Simulation summary

Q: What does revPBE+D3 give for monoclinic Ba2V2Te2O11 (space group P21/m)?
A: The theoretical direct band gap is 3.23 eV.

Task: estimate the vdW-DF3-opt2 result for wurtzite CdS (space group P63mc).
Answer: a 4.152 Å and c-axis length 6.767 Å
As measured, CdS (P63mc) has a = 4.135, c = 6.749 Å (hexagonal).